First-principles data

compound & space group & case & functional & result \\
\hline
InB$_2$P$_2$As (11$\bar{2}$0) & P3m1 & 5.2 Å thick film & r²SCAN & valence band maximum below the vacuum level 4.58 eV \\
Hf2AuN & P6_3/mmc, hexagonal & gold-site indium (In_Au), 1 out of 8 & r²SCAN & electronic density of states near the Fermi level (within about 0.4 eV) 0.362 states/eV per atom \\
Ag6ZnSn2 & Immm & - & r²SCAN & E$_{form}$ 0.08 eV atom⁻¹ \\
RbIrPoO$_6$ & P312 & - & r²SCAN & calculated band-gap energy 0.41 eV \\